We ran rev-vdW-DF2 on the loss of one H atom from adsorbed CH3CH2OH to the Mo(110) surface, leaving CH2CH2OH* and H*, at a PF3 precoverage of 3.6 per nm² (1.12 nm² cell) (remark: this method missed its lab check on clean surfaces' barriers; any barrier to entering the layer is left out) and found that its energy of the transition state relative to the gas-phase reactant is -0.63 eV.